Mg replacing In near the interface of an amorphous HfO2 layer on amorphous In2O3, distance from interface 1 into the amorphous In2O3: 3.0 Å by TASK (remark: one site in one model; a metastable level in HSE06; the glass itself may hold the carrier; the same calculation in HSE06 missed its lab check) → Fermi level above the amorphous In2O3 VBM at which charge states 0 and -1 have equal formation energy 0.58 eV